Simulation summary

orthorhombic CsB$_2$F$_7$ (Fmm2, no. 42) by DFT (PBE) → enthalpy of formation -2.94 eV per atom
Sb3S2Cl5 (I-43m) by r2SCAN meta-GGA → ρ 4.14 g/cm^3, energy relative to the most stable decomposition products 168 meV atom⁻¹, energy of cohesion 2.64 eV per atom
orthorhombic MgMn$_6$Zn$_2$Sn$_4$ intermetallic (Amm2, no. 38) by r2SCAN meta-GGA → calculated band gap 0.00 eV
Li2CuGe (F-43m) by DFT (PBE) → magnetization M 0.00 Bohr magnetons per atom
orthorhombic mercury nickel fluoride HgNiF$_5$ (Immm, no. 71) by r2SCAN+U → volume 14.1 A^3/atom
tetragonal Cs$_4$NbSbCl$_{12}$ (P4/mmm, no. 123) by r2SCAN+rVV10 → volume 30.5 A^3/atom
trigonal barium calcium gold germanide BaCaAu$_2$Ge$_2$ (P-3m1, no. 164), treated as non-magnetic by r2SCAN meta-GGA → K$_0$ 62 GPa
monoclinic K$_3$Ca(PO$_4$)$_2$ (C2/m, no. 12) by r2SCAN meta-GGA → calculated band gap 0.81 eV
Nb4SiN2S (P-6m2) by r2SCAN+rVV10 → ρ 7.06 g/cm^3, energy relative to the most stable decomposition products 266 meV atom⁻¹, energy of cohesion 6.50 eV per atom, density of states at the Fermi level 0.49 per eV per atom
B2 TlBr by AFQMC on cohesion (with the RPA's size correction) → E$_{coh}$ (AFQMC) 2.84 eV per atom, correlation fraction of the cohesive energy (E$_{coh}$^corr/E$_{coh}$) 44 %; vs expt.: cohesive energy = 111.5 kcal/mol (CsCl type)
Ti7C2O3N2 (R-3m) by r2SCAN meta-GGA → enthalpy of formation -2.05 eV per atom
triclinic CHNCl$_4$ (P-1, no. 2) by r2SCAN+D4 → ρ 1.98 g/cm^3, energy relative to the most stable decomposition products 169 meV atom⁻¹
rhombohedral nickel iron oxide Ni$_3$Fe$_3$O$_8$ (R-3m, no. 166), transition: Curie by r2SCAN linear response, Monte Carlo → Curie point from linear-response theory 800 K
rhombohedral SmZn$_3$ intermetallic (R-3m, no. 166) by DFT (PBE) → G 27.5 GPa, Young's modulus 73 GPa
trigonal CsClO$_4$ (P-3m1, no. 164) by r2SCAN meta-GGA → ρ 3.26 g/cm^3, energy relative to the most stable decomposition products 55 meV atom⁻¹, energy of cohesion 2.94 eV per atom; vs expt.: CsClO4 (Pnma): density = 3.33 g/cm³ (277 K)
triclinic Li$_5$Fe$_2$Si$_2$O$_9$ (P-1, no. 2) by r2SCAN+U → site magnetic moment (max.) 3.63 μ_B, energy by which FM order is favored over the best competing order -57.3 meV per magnetic atom
triclinic CsNiPO$_4$ (P-1, no. 2) by r2SCAN meta-GGA → site magnetic moment (max.) 1.63 μ_B, μ$_{0M}$ 0.00 T, energy by which FM order is favored over the best competing order -1 meV per magnetic atom
hexagonal lanthanum silicide LaSi$_2$ (P6/mmm, no. 191) by r2SCAN meta-GGA → enthalpy of formation -0.67 eV per atom; vs expt.: LaSi2 (I41/amd): formation enthalpy = -183 kJ/mol, or -0.633 eV/atom (298 K)
layered LiRhO$_2$ by r2SCAN meta-GGA → volume 9.4 A^3/atom
Rb2KCrF6 (Fm-3m) by the calculation of magnetocrystalline anisotropy (cubic symmetry alone, to second order) → magnetic anisotropy constant K (r²SCAN, self-consistent) 0.00 MJ/m³, self-consistent r2SCAN magnetic anisotropy energy per magnetic atom 0.000 meV, self-consistent r2SCAN anisotropy field 0.0 T, upper bound on the magnetic energy product calculated self-consistently with r²SCAN 0 kJ/m³, self-consistent r2SCAN magnetic hardness parameter 0.00
Cs3PdBr (Cmcm) by optB86b-vdW → magnetization M 0.00 Bohr magnetons per atom
zinc blende CoO (F-43m, no. 216) by DFT (PBE) → site magnetic moment (max.) 2.00 μ_B, μ$_{0M}$ 0.00 T, energy by which FM order is favored over the best competing order -130 meV per magnetic atom; vs expt.: CoO (Fm-3m): ordered moment = 3.8 μB (for Co, bulk)
orthorhombic yttrium silver bismuth selenide YAg$_2$BiSe$_4$ (Cmm2, no. 35) by HSE06 hybrid DFT → calculated band gap 1.47 eV
monoclinic K$_2$Ti$_6$O$_{12}$S (C2/m, no. 12) by r2SCAN+rVV10 → ρ 3.28 g/cm^3, energy relative to the most stable decomposition products 28 meV atom⁻¹, energy of cohesion 6.36 eV per atom